DFT results

r2SCAN meta-GGA gives a Si dangling bond (backed by two N and one O) near the interface of SiO2 on Si3N4 (0.7 Å into the amorphous Si3N4 from interface 2, total charge +1, reaction: Si-H → bare Si + H on a nearby anion) (remark: one path at one site in one model; the reactants have a lower arrangement; not checked against measurements) a forward reaction barrier of 1.74 eV and an energy change of the reaction (products minus reactants) of -0.64 eV.
HISS gives an N dangling bond (backed by two Si) near the interface of nitrided SiO2 on Si(001) (1.9 Å into the amorphous SiO2 from interface 2, total charge +1, reaction: N-H → bare N + H on a nearby anion) (remark: one path at one site in one model; a carrier stays in the bands, so the reacting atoms have another charge; not checked against measurements) a forward reaction barrier of 3.38 eV, an activation energy of the reverse reaction of 0.69 eV and an energy change of the reaction (products minus reactants) of 2.68 eV.
r2SCAN+rVV10 gives ordinary Si–O bond in the vicinity of the interface of amorphous HfO₂ on amorphous SiO₂ (1.3 Å into the amorphous SiO2 from interface 1, total charge 0, reaction: among the atoms of Si-O + HCl, a step that breaks Cl-H and forms O-H and Si-Cl) (remark: one path at one site in one model; a more direct path may be much lower; more than one step, with one saddle converged; not checked against measurements) a forward reaction barrier of 2.72 eV.
LC-ωPBE predicts that a Ge dangling bond back-bonded to three Ge atoms near the SiO₂/Ge(001) interface (1.1 Å into the Ge from interface 2, total charge 0, reaction: Ge• + HF → Ge-F + H) (remark: one path at one site in one model; a route with other bond changes is lower; not checked against measurements) has a forward reaction barrier of 2.34 eV and an activation energy of the reverse reaction of 0.80 eV.
r2SCAN+rVV10 gives a Ga dangling bond (backed by three N) near the interface of SiO2 on the polar faces of Al0.25Ga0.75N (0.6 Å into the Al0.25Ga0.75N from interface 1, the metal face, (0001), of Al0.25Ga0.75N against SiO2, total charge 0, reaction: among the atoms of Ga• + HCl, a step that breaks Ga-Cl, Ga-H, Ga-O and Cl-H and forms Al-Cl and O-H) (remark: one path at one site in one model; a more direct path may be much lower; may include a change elsewhere in the stack; not checked against measurements) a forward reaction barrier of 0.03 eV and an activation energy of the reverse reaction of 0.96 eV.
HISS predicts that oxygen vacancy near the a-La₂O₃/a-HfO₂ interface (0.5 Å into the amorphous La2O3 from interface 1, total charge 0, reaction: the O vacancy + H2 → 2 H on its cations) (remark: one path at one site in one model; the start was held apart, and is no minimum; the H2 is bound to the site; a doubtful saddle; no saddle lies above both ends; not checked against measurements) has a forward reaction barrier of 0.00 eV.
HISS predicts that a Si dangling bond back-bonded to three Si atoms near the Al₂O₃/Si(001) interface (0.5 Å into the Si from interface 2, the lower (001) face of Si against Al2O3, total charge 0, reaction: among the atoms of Si-Cl + H2O, a step that breaks Si-Cl, Al-O and O-H and forms Si-O, Al-Cl and O-H) (remark: one path at one site in one model; a more direct path may be much lower; more than one step, with one saddle converged; not checked against measurements) has a forward reaction barrier of 0.60 eV.
r2SCAN+rVV10 predicts that a Ge dangling bond (backed by two Ge and one Si) near the interface of SiO2 on relaxed Si0.25Ge0.75(001) (0.5 Å into the Si0.25Ge0.75 from interface 2, total charge 0, reaction: Ge• + NH3 → Ge-NH2 + H) (remark: one path at one site in one model; the bonds that change differ from those named; the released atom ends up bonded, not free; the reactants have a lower arrangement; not checked against measurements) has a forward reaction barrier of 0.98 eV and an energy change of the reaction (products minus reactants) of 0.58 eV.
r2SCAN+rVV10 gives a dangling bond on an As atom back-bonded to two Ga atoms close to the As-terminated GaAs(001)/Al₂O₃ interface (0.7 Å into the GaAs from interface 1, the upper As-terminated (001) face of GaAs against Al2O3, total charge 0, reaction: among the atoms of As-H + HF, a step that breaks As-H and F-H and forms As-As and H-H) (remark: one path at one site in one model; a more direct path may be much lower; the start was held apart, and is no minimum; a doubtful saddle; no saddle lies above both ends; not checked against measurements) a forward reaction barrier of 0.00 eV.
r2SCAN meta-GGA predicts that O vacancy close to the Ge(001)/GeO₂ interface (5.1 Å into the amorphous GeO2 from interface 2, total charge 0, reaction: Ge-Ge + a free H atom → Ge• + H-Ge, or a bridge of H) (remark: one path at one site in one model; the start was held apart, and is no minimum; a doubtful saddle; may include a change elsewhere in the stack; no saddle lies above both ends; not checked against measurements) has a forward reaction barrier of 0.00 eV.
r2SCAN+rVV10 gives a regular bond between Hf and O near the interface of amorphous HfO₂ on monolayer MoS₂ (1.6 Å into the amorphous HfO2 from interface 1, total charge 0, reaction: Hf-O + H2 → Hf-H + H-O) (remark: one path at one site in one model; not checked against measurements) a forward reaction barrier of 0.56 eV, an activation energy of the reverse reaction of 0.22 eV and an energy change of the reaction (products minus reactants) of 0.34 eV.
RPBE predicts that an O vacancy near the interface of SiO₂ on the (0001) and (000-1) faces of 4H-SiC (3.5 Å into the amorphous SiO2 from interface 1, the Si face, (0001), of 4H-SiC against SiO2, total charge 0, reaction: Si-Si + HF → Si-F + H-Si) (remark: one path at one site in one model; only one step of a longer route, starting from an intermediate; not checked against measurements) has a forward reaction barrier of 0.77 eV, an activation energy of the reverse reaction of 2.87 eV and an energy change of the reaction (products minus reactants) of -2.10 eV.